First-principles data

1. WRu5Al4 (P4/mmm, No. 123): PBEsol DOS within ~0.2 eV of EF 0.695 states/eV per atom, modulus of rigidity (Hill average) 112.4 GPa, Young's modulus (Voigt–Reuss–Hill average) 290.9 GPa, single-crystal elastic constant C11 342.3 GPa, single-crystal elastic constant C12 169.3 GPa, single-crystal elastic constant C13 186.8 GPa